DFT results

tetragonal In₄P₂AsSb (space group I4̄), Se replacing As (Se_As), 1 in every 5 substituted
functional: r2SCAN meta-GGA
cell parameter a: 6.149 Å
lattice parameter c: 12.22 Å
average nearest-neighbor distance at the 4-coordinate dopant site: 2.782 Å
relative variation of the volume per atom: 1.111 %

hexagonal Zr₄SnC₂Sb (space group P6̄m2)
functional: r2SCAN meta-GGA
cell parameter a: 3.418 Å
lattice parameter c: 14.28 Å

monoclinic In₃Ga₂AlAs₆ (space group Pm), Bi replacing As (Bi_As) (site 4 of 6), 1 in every 24 substituted
functional: r2SCAN meta-GGA
cell parameter a: 7.244 Å
length of lattice vector b: 4.180 Å
lattice parameter c: 10.27 Å
average nearest-neighbor distance at the 4-coordinate dopant site: 2.752 Å
relative variation of the volume per atom: 1.362 %

monoclinic Sr₂LaCu₉ (space group C2/m)
functional: r2SCAN meta-GGA
cell parameter a: 9.159 Å
length of lattice vector b: 5.291 Å
lattice parameter c: 9.050 Å

hexagonal Nb₂Mn₃Pt (space group P6₃/mmc), Pd replacing Pt (Pd_Pt), 1 in every 6 substituted
functional: r2SCAN meta-GGA
cell parameter a: 4.782 Å
lattice parameter c: 8.304 Å
average nearest-neighbor distance at the 12-coordinate dopant site: 2.686 Å
relative variation of the volume per atom: -0.073 %

tetragonal Hf₃Ge₂ (space group P4/mbm), Sn replacing Hf (Sn_Hf) (4-fold site), 1 in every 18 substituted
functional: r2SCAN meta-GGA
cell parameter a: 7.131 Å
lattice parameter c: 3.688 Å
average nearest-neighbor distance at the 4-coordinate dopant site: 2.878 Å
relative variation of the volume per atom: 0.083 %

orthorhombic Nb₃W₅Mo₈ (space group Cmmm), Zr replacing Nb (Zr_Nb) (site 1 of 2), 11.1% Zr doping
functional: r2SCAN meta-GGA
cell parameter a: 3.181 Å
length of lattice vector b: 4.511 Å
lattice parameter c: 36.04 Å
average nearest-neighbor distance at the 8-coordinate dopant site: 2.819 Å
relative variation of the volume per atom: 0.396 %

LaCu2Sb2 (space group Cmme)
functional: DFT (PBEsol)
cell parameter a: 6.495 Å
length of lattice vector b: 6.561 Å
lattice parameter c: 9.958 Å

Bi2Sb4SeTe8 (space group C2/m)
functional: r2SCAN+D3(BJ)
cell parameter a: 20.82 Å
length of lattice vector b: 4.284 Å
lattice parameter c: 14.30 Å
mass density: 6.747 g cm⁻³
mean nearest-neighbour distance: 3.011 Å
β (conventional cell): 129.3 °

tetragonal V₇Ni (space group I4/mmm)
functional: r2SCAN meta-GGA
cell parameter a: 4.164 Å
lattice parameter c: 11.82 Å

hcp Ru (space group P63/mmc), Y substituting for Ru, 1 in 36
functional: DFT (PBEsol)
cell parameter a: 2.706 Å
lattice parameter c: 4.282 Å
average nearest-neighbor distance at the 12-coordinate dopant site: 2.762 Å
relative variation of the volume per atom: 1.964 %

tetragonal Cr₂InS₄ (space group I4₁/amd), Sn replacing Cr (Sn_Cr), 1 in every 8 substituted
functional: DFT (PBEsol)
cell parameter a: 7.303 Å
lattice parameter c: 10.33 Å
average nearest-neighbor distance at the 6-coordinate dopant site: 2.673 Å
relative variation of the volume per atom: 3.399 %